DFT results

Q: What does r²SCAN+U give for monoclinic Fr₂Ti₂O₅ in No. 12 (at 600 K)?
A: The cubic forces at classical thermal displacements percent of harmonic is 22, the four phonon percent of heat carrying phonons scattering is 23 and the tunnelling percent of conductivity is 23.

Q: What does r2SCAN meta-GGA give for monoclinic AgIrF₅ in No. 15 (at 300 K)?
A: The cubic forces at classical thermal displacements percent of harmonic is 18, the four phonon percent of heat carrying phonons scattering is 27 and the tunnelling percent of conductivity is 26.

Q: What does r2SCAN meta-GGA give for monoclinic Ba₂Ho(BO₃)₂Cl in No. 11 (at 300 K)?
A: The cubic forces at classical thermal displacements percent of harmonic is 14, the four phonon percent of heat carrying phonons scattering is 13 and the tunnelling percent of conductivity is 20.

Q: What does r²SCAN+rVV10 give for ScSb3Te6 in R-3m (at 300 K)?
A: The cubic forces at classical thermal displacements percent of harmonic is 21, the four phonon percent of heat carrying phonons scattering is 7 and the tunnelling percent of conductivity is 14.

Task: estimate the r²SCAN+U result for spinel MgCr₂O₄ (at 300 K).
Answer: cubic forces at classical thermal displacements percent of harmonic 14, four phonon percent of heat carrying phonons scattering 4 and tunnelling percent of conductivity 1

Task: estimate the r2SCAN meta-GGA result for Tm2Ge2O7 in P41212 (at 600 K).
Answer: cubic forces at classical thermal displacements percent of harmonic 20, four phonon percent of heat carrying phonons scattering 14 and tunnelling percent of conductivity 26

Q: What does r2SCAN meta-GGA give for orthorhombic NaCu₂O₂ in No. 62 (at 300 K)?
A: The cubic forces at classical thermal displacements percent of harmonic is 22, the four phonon percent of heat carrying phonons scattering is 10 and the tunnelling percent of conductivity is 3.

Q: What does r²SCAN+U give for Ba3Fe2TiO9 in P63mc (at 300 K)?
A: The cubic forces at classical thermal displacements percent of harmonic is 16, the four phonon percent of heat carrying phonons scattering is 5 and the tunnelling percent of conductivity is 18.